Calculated properties

Q: What does r2SCAN meta-GGA give for W3Nb5 (space group R-3m)?
A: The bulk modulus is 221 GPa.

Task: estimate the r2SCAN meta-GGA result for L12 Pd3La.
Answer: product of λ and the phonons' mean square energy 21.5 meV² and logarithmic mean energy of the phonons that couple in r2SCAN, with any correction for spin-orbit coupling 11.6 meV